HSE06@PBE gives indium gallium phosphide (In₂GaP₃) (I-4m2) (ε_biax = -2% in the (110) plane) a calculated minimum direct band gap of 1.627 eV. GFN1-xTB (tight binding) gives TiSi₇C₈ (P3m1) a calculated minimum direct band gap of 0.754 eV. HSE06@PBE predicts that SnZnO2 (P4mm) has a calculated minimum direct band gap of 2.489 eV. HSE06@PBE predicts that calcium aluminum zirconium oxide (CaAl₂ZrO₆) (R32) has a calculated minimum direct band gap of 5.601 eV. HSE predicts that Na3PO4 (I-42m) (on the lattice of Na3VO4) has a calculated minimum direct band gap of 5.176 eV. GLLB-SC predicts that ordered Ga₀.₅Al₀.₅N (Cm) (ε_biax = +2.4% in the (001) plane) has a calculated minimum direct band gap of 3.953 eV. PBE0 predicts that GeSi5C6 (P3m1) (on the lattice of PbSi5C6) has a calculated minimum direct band gap of 4.840 eV. HSE06@PBE predicts that gallium nitride (GaN) has a calculated minimum direct band gap of 3.210 eV. As measured, GaN (P63mc) has a band gap of 3.44 eV (hexagonal, 298 K). GGA-PBEsol predicts that ordered Sn₀.₅Si₀.₅C (P3m1) (ε_biax = -2.4% in the (0001) plane) has a calculated minimum direct band gap of 1.647 eV. GW (G0W0@PBE) predicts that ordered Si₀.₅Ge₀.₅ (P3m1) has a calculated minimum direct band gap of 1.425 eV. GGA-PBE predicts that TiSi₄C₅ (R3m) has a calculated minimum direct band gap of 1.447 eV. GW (G0W0@PBE) predicts that zinc-blende MgO has a calculated minimum direct band gap of 5.996 eV. As measured, MgO (NaCl type, Fm-3m) has a band gap of 8.0 eV. PBE+D3 gives Ga₃PAsSb (Imm2) (uniaxial strain ε = +1.2% along [001]) a calculated minimum direct band gap of 0.385 eV. GLLB-SC predicts that HfZrTiSiO₈ (P2) has a calculated minimum direct band gap of 4.884 eV. GW (G0W0@PBEsol) predicts that ReO3-type AlF₃ ((111) plane strained biaxially by +1.5%, remaining dimensions unchanged) has a calculated minimum direct band gap of 13.04 eV. In experiments on unstrained AlF3 (R-3c), the band gap is 11.0 eV (approximate value). GGA-PBE predicts that delafossite CuRhO2 (R-3m) (+3.6% biaxial strain in the (0001) plane) has a calculated minimum direct band gap of 1.016 eV.